First-principles data

When ZnCrPO5 (space group P-1, triclinic) is calculated with r²SCAN, the max. atomic spin moment m_s is 2.472 Bohr magnetons.

We ran r²SCAN+D3(BJ) on an Au substitutional on Cu (Au_Cu) in kaliochalcite (KH3Cu2S2O10) (1/4 substitution) and found that its max. atomic spin moment m_s is 0.723 Bohr magnetons.

We ran HSE on MoTlO4 (space group Cmmm, orthorhombic) and found that its max. atomic spin moment m_s is 0.908 Bohr magnetons.

When the (0 1 0) surface of Fe2P2O7 (iron(II) pyrophosphate) (space group C2/m, monoclinic) (slab thickness = 4.0 Å) is calculated with PBEsol+SOC, the max. atomic spin moment m_s is 3.502 Bohr magnetons and the maximum absolute m_orb over all atomic sites is 0.052 Bohr magnetons.

We ran HSE on a vanadium substitutional on Sr in tetragonal strontium molybdate (1/8 substitution) (remark: doubtful: two programs disagree under PBEsol) and found that its max. atomic spin moment m_s is 2.400 Bohr magnetons.

When PbCo2F6 (space group P-31m, trigonal) is calculated with MVS, the max. atomic spin moment m_s is 2.784 Bohr magnetons.

When an As substitutional on S (As_S) in NaLiH2S2 (space group C2, monoclinic) (1/8 substitution) is calculated with HSE (remark: doubtful: the result may have an error that comes from the set-up or the analysis), the max. atomic spin moment m_s is 0.100 Bohr magnetons.

We ran r²SCAN on the (1 1 0) surface of NpCl4 (neptunium tetrachloride) (space group I41/amd, tetragonal) (slab thickness = 11.6 Å) (remark: doubtful: the cell isn't fully relaxed) and found that its max. atomic spin moment m_s is 2.974 Bohr magnetons.

When CrAsTe (space group P213, cubic) is calculated with GGA-PBEsol, the max. atomic spin moment m_s is 2.870 Bohr magnetons.

When the FePdNi(1 0 0) surface (space group I4mm, tetragonal) (slab thickness = 5.2 Å) is calculated with GGA-PBEsol (remark: doubtful: the result may have an error that comes from the set-up or the analysis), the max. atomic spin moment m_s is 2.961 Bohr magnetons.

When a neutral Mo monovacancy (V_Mo) in LiLa2MoO6 (space group P21/c, monoclinic) (supercell size: 40 atoms) is calculated with GGA-PBEsol (remark: doubtful: two programs disagree under PBEsol), the max. atomic spin moment m_s is 0.452 Bohr magnetons.

When the (11-20) surface of MnPbTeO6 (space group P312) (7.7 Å film) is calculated with HISS (remark: not the ground state), the max. atomic spin moment m_s is 2.768 Bohr magnetons.

We ran DFT-LDA on Rb2CaNiF6 (space group Fm-3m, cubic) and found that its max. atomic spin moment m_s is 1.669 Bohr magnetons.

When HfVSnS6 (space group Cm, monoclinic) is calculated with r²SCAN+rVV10, the max. atomic spin moment m_s is 1.113 Bohr magnetons.

We ran PBEsol+SOC on Mg3MnO4 (space group Cmmm, orthorhombic) and found that its max. atomic spin moment m_s is 4.366 Bohr magnetons and its maximum absolute m_orb over all atomic sites is 0.001 Bohr magnetons.

When a neutral As vacancy (site 2 of 4) in Ga7P3As4 (space group R3m) (42-atom cell) is calculated with HLE16, the max. atomic spin moment m_s is 0.185 Bohr magnetons.

When the (001) surface of NpN (space group Fm-3m) (14.4 Å film) is calculated with GGA-PBEsol (remark: doubtful: differences from other cells or methods may come from unequal k-meshes, smearings or other settings), the max. atomic spin moment m_s is 2.708 Bohr magnetons.

We ran r²SCAN+D3(BJ)-ATM on Ru substituting for Ta in M'-YTaO4 (space group P2/c) (1 in 4) (remark: doubtful: differences from other cells or methods may come from unequal k-meshes, smearings or other settings) and found that its max. atomic spin moment m_s is 1.640 Bohr magnetons.

When PrZnSbO (space group P4/nmm) is calculated with PBEsol+SOC, the max. atomic spin moment m_s is 1.874 Bohr magnetons and the maximum absolute m_orb over all atomic sites is 1.809 Bohr magnetons.

When the (100) surface of UOS (space group P4/nmm) (3.7 Å film) is calculated with r²SCAN+SOC, the max. atomic spin moment m_s is 1.943 Bohr magnetons and the maximum absolute m_orb over all atomic sites is 0.993 Bohr magnetons.

We ran GGA-PBEsol on the (101) surface of CuSO4 (space group P-42c) (7.9 Å film) and found that its max. atomic spin moment m_s is 0.575 Bohr magnetons.

When the NdY3S6(0 0 1) surface (space group P21/m, monoclinic) (slab thickness = 10.6 Å) is calculated with HSE, the max. atomic spin moment m_s is 2.845 Bohr magnetons.

When the (001) surface of CrSi2 (space group Fddd) (10.5 Å film) is calculated with r²SCAN, the max. atomic spin moment m_s is 2.061 Bohr magnetons.

When CaCrP2O7 (space group P-1, triclinic) is calculated with r²SCAN (remark: not the ground state), the max. atomic spin moment m_s is 3.285 Bohr magnetons.

We ran GGA-PBEsol on a neutral Al monovacancy (V_Al) (next to 4 P) in Ga2Al2P3As (space group P3m1, trigonal) (supercell size: 32 atoms) and found that its max. atomic spin moment m_s is 0.274 Bohr magnetons.

When a freestanding sheet of CoFCl (space group P21/m, monoclinic) (2 monolayers) is calculated with LDA+U, the max. atomic spin moment m_s is 2.521 Bohr magnetons.

We ran vdW-DF2 on a Cr substitutional on Ge (Cr_Ge) in CuInGeO4 (space group Cc, monoclinic) (1/4 substitution) (remark: doubtful: differences from other cells or methods may come from unequal k-meshes, smearings or other settings) and found that its max. atomic spin moment m_s is 1.796 Bohr magnetons.

We ran HSE on an As substitutional on S (As_S) in Ba2SH2 (space group P-3m1, trigonal) (1/6 substitution) (remark: doubtful: two programs disagree under PBEsol) and found that its max. atomic spin moment m_s is 0.345 Bohr magnetons.

When the Cs2IrCl4Br2(1 0 0) surface (space group I4/mmm, tetragonal) (slab thickness = 7.4 Å) is calculated with r²SCAN, the max. atomic spin moment m_s is 0.602 Bohr magnetons.

When the (11-20) surface of FeCN2 (iron(II) carbodiimide) (space group P63/mmc, hexagonal) (slab thickness = 6.1 Å) is calculated with r²SCAN (remark: not the ground state), the max. atomic spin moment m_s is 3.549 Bohr magnetons.

When TlCrC2O6 (space group R-3, rhombohedral) is calculated with MGGAC, the max. atomic spin moment m_s is 2.867 Bohr magnetons.

When CaCu3SiGe3O12 (space group R-3, rhombohedral) is calculated with PBEsol+U, the max. atomic spin moment m_s is 0.688 Bohr magnetons.